Simulation summary

| Crystal | Space group | Theory | Remark | Result |
|---|---|---|---|---|
| monoclinic HfSSe | C2/m, no. 12 | PBE+D3(BJ) | doubtful | electron band mass 0.43 mₑ |
| tetragonal Sr4H4Br3Cl | I4mm, no. 107 | PET-OMat-S (machine-learned potential) | - | formation energy -1.52 eV atom⁻¹ |